Calculated properties

SevenNet-0+D3(BJ) (machine-learned potential) gives trigonal W₂SSeTe₂ (P3m1) (-1.5% biaxial strain in the (0001) plane) a strain-induced change in total energy of 4.655 meV/atom and a ⟨σ_∥⟩ (tension positive) of -2.323 GPa.
PBEsol predicts that tetragonal GaLaSrO₄ (I4mm) (+2% uniaxial strain along [110], other dimensions held) has a strain-induced change in total energy of 3.487 meV/atom and a uniaxial stress (tension positive) of 4.477 GPa.